Computed values

| compound | space group | system | theory | remark | result |
|---|---|---|---|---|---|
| clean C54 TiSi2(001) surface | - | surface Si atom (bonded to Si and 4 Ti, and to Mo of the adsorbate; level with the adsorbate-free surface's top heavy atom; one of 2 alike) beside reacted MoCl5 (split into Cl3Mo (on Si and Ti) and 2 × Cl (on Ti)), surface coverage 0.64 nm⁻² | r²SCAN on r²SCAN+rVV10 geometries | the thin slab distorts; the surface is metastable, as it has a lower form; may be in another magnetic state; other products may be lower | ground-state q_Bader(Si) -0.53 e; final-state Bader charge of Si, including the core-hole charge -1.07 e; range of initial-state Si 2p3/2 core-level shifts among like atoms (max − min) 0.07 eV |
| 4H-silicon carbide | - | boron at the carbon position complexed with chlorine at the carbon position, 4H, charge -2, sites C[4 Si, 1.88–1.90 Å] and C[4 Si, 1.89 Å] | r2SCAN | - | Bader charge on a single Si atom at 1.3 Å from the defect centre 2.50 e; average Bader charge of 2 Si atoms 2.5 Å from the defect center 2.57 e; Bader charge on a single Si atom at 2.7 Å from the defect centre 2.72 e; Bader charge on a single C atom at 2.7 Å from the defect centre -2.81 e; Bader charge on a single Si atom at 3.0 Å from the defect centre 1.93 e; Bader charge on a single Si atom at 3.3 Å from the defect centre 2.56 e |
| interstitial Si in amorphous W39Si23N38 | - | inserted into the largest voids, then relaxed, average over sites | r2SCAN | a learned potential made the glass | net atomic charge of Si at its resting site from Bader analysis 1.30 e; volume assigned to silicon at rest by Bader partitioning of the charge density 10.7 Å3; magnetic moment of Si at rest (not at a saddle point) 0 μB; first-neighbour distance of the Si atom at its local energy minimum 1.78 Å |
| clean Cu2O(111) | - | Si atom (in H8NSi3; bonded to 3 H and N) of reacted trisilylamine (split into H8NSi3 (on Cu and O) and H (on Cu)), surface coverage 0.81 nm⁻² | r²SCAN on r²SCAN+rVV10 geometries | another termination may be more stable; the surface is metastable, as it has a lower form; other products may be lower | ground-state q_Bader(Si) 2.71 e; final-state Bader charge of Si, including the core-hole charge 1.96 e; gain in QTAIM electron population of the adsorbate due to the core hole (exaggerates the charge transfer) 0.32 |
| monoclinic hafnia | - | sulfur at the oxygen position complexed with silicon at the hafnium position, charge 0, on the O site with 4 Hf at 2.14 to 2.25 Å, atom: Si with 4 O at 1.67 to 1.84 Å and 1 S at 2.20 Å, part of the defect | r2SCAN | - | Si Bader charge q (ground state) 3.11 e |
| pristine Cu(111) | - | Si atom (bonded to 3 O and C) of intact adsorbed SiPh(OMe)3, surface coverage 0.67 nm⁻² | r²SCAN on r²SCAN+rVV10 geometries | - | ground-state q_Bader(Si) 3.10 e; final-state Bader charge of Si, including the core-hole charge 2.93 e; gain in QTAIM electron population of the adsorbate due to the core hole (exaggerates the charge transfer) 0.56 |
| OH/H-terminated Si(100)-(2×1) (one of each per dimer, all OH on the same side of the dimer row) | - | surface Si atom (bonded to H and 2 Si, and to C of the adsorbate; 1.4 Å below the adsorbate-free surface's top heavy atom) beside reacted CH2 (inserted into a surface Si-Si bond), surface coverage 0.85 nm⁻² | r²SCAN on r²SCAN+rVV10 geometries | the surface is metastable, as it has a lower form; other products may be lower | ground-state q_Bader(Si) 1.44 e; final-state Bader charge of Si, including the core-hole charge 0.05 e |
| α-cristobalite SiO2(101) slab with single (Q3) silanols at a coverage of 4.9 nm⁻² | - | Si atom (in C8H24GeO2SbSi2; bonded to 3 C and Sb; one of 2 alike) of the adsorbed product of the step O-Ge(OMe)3* + Sb(SiMe3)3 → O-Ge(OMe)2(Sb(SiMe3)2)* + SiMe3(OMe) (earlier: Ge(OMe)4 binds at O-H and loses OMe as MeOH), surface coverage 0.61 nm⁻² | r²SCAN on r²SCAN+rVV10 geometries | the product may have lower forms; less sure, as electrons probably drifted into a level that the hole pulls down | final-state Bader charge of Si, including the core-hole charge 1.23 e; gain in QTAIM electron population of the adsorbate due to the core hole (exaggerates the charge transfer) 0.07 |
| pristine Al(111) | - | Si atom (in Cl2HSi; bonded to H and 2 Cl, and to Al of the surface) of reacted SiHCl3 (split into Cl2HSi (on Al) and Cl (on Al)), surface coverage 0.91 nm⁻² | r²SCAN on r²SCAN+rVV10 geometries | other products may be lower | ground-state q_Bader(Si) 1.43 e; final-state Bader charge of Si, including the core-hole charge 0.97 e; gain in QTAIM electron population of the adsorbate due to the core hole (exaggerates the charge transfer) 0.64 |
| Ru(0001), with a quarter layer of O in hcp hollows (2×2) | - | Si atom (bonded to 2 F, and to O and Ru of the surface) of intact adsorbed SiF2, coverage 0.99 per nm² | r²SCAN on r²SCAN+rVV10 geometries | a bond of the surface opens | ground-state q_Bader(Si) 2.52 e; final-state Bader charge of Si, including the core-hole charge 2.26 e; gain in QTAIM electron population of the adsorbate due to the core hole (exaggerates the charge transfer) 1.10 |
| AlN(10-10) slab with each top Al terminated by a single OH and each top N by a single H | - | Si atom (in SiH3; bonded to 3 H, and to O of the surface) of the adsorbed product of the step O-H* + SiH3(NiPr2) → O-SiH3* + HNiPr2, surface coverage 1.08 nm⁻² | r²SCAN on r²SCAN+rVV10 geometries | the surface is metastable, as it has a lower form; the product may have lower forms | ground-state q_Bader(Si) 2.80 e; final-state Bader charge of Si, including the core-hole charge 2.24 e; gain in QTAIM electron population of the adsorbate due to the core hole (exaggerates the charge transfer) 0.26 |
| clean NiSi(010) (Pnma setting, b the shortest axis) | - | surface Si atom (bonded to 4 Ni, and to C and Co of the adsorbate; 0.2 Å above the adsorbate-free surface's top heavy atom) beside intact adsorbed CoCp(CO)2, surface coverage 0.89 nm⁻² | r²SCAN on r²SCAN+rVV10 geometries | the thin slab distorts; the surface is metastable, as it has a lower form; partly dissociated, with a bond stretched by over 18% | ground-state q_Bader(Si) 0.72 e; final-state Bader charge of Si, including the core-hole charge -0.10 e |
| RhAl | Pm-3m | Si migration by the vacancy mechanism, starting from Si on Rh's site and a vacancy of Rh, whose lowest pair has Si moved to Al's site | r2SCAN | - | Bader atomic charge of silicon in the transition-state configuration 1.01 e; m_Si at the TS 0 μB; saddle-point relaxation volume 6.8 Å3; shortest Si–Rh separation in the transition-state geometry 2.16 Å; shortest Si–Al separation in the transition-state geometry 2.63 Å |
| bare α-Al2O3(1-102) | - | Si atom (in C3H9Si; bonded to 3 C, and to O of the surface) of reacted SiMe3Cl (split into C3H9Si (on O) and Cl (on Al)), coverage 0.82 per nm² | r²SCAN on r²SCAN+rVV10 geometries | other products may be lower | ground-state q_Bader(Si) 2.88 e; final-state Bader charge of Si, including the core-hole charge 2.12 e; gain in QTAIM electron population of the adsorbate due to the core hole (exaggerates the charge transfer) 0.25 |
| bare InP(110) | - | Si atom (in ClH2Si; bonded to 2 H and Cl, and to P of the surface) of reacted SiH2Cl2 (split into ClH2Si (on P) and Cl (on In)), coverage 0.68 per nm² | r²SCAN on r²SCAN+rVV10 geometries | other products may be lower | ground-state q_Bader(Si) 2.52 e; final-state Bader charge of Si, including the core-hole charge 1.28 e; gain in QTAIM electron population of the adsorbate due to the core hole (exaggerates the charge transfer) 1.10 |
| zircon-type ZrSiO4 | - | yttrium at the zirconium position, charge -1, atom: Si with 4 O at 1.61 to 1.63 Å, 3.0 Å from the defect | r2SCAN | - | Si Bader charge q (ground state) 3.19 e; change in Si Bader charge relative to the perfect crystal 0.00 e |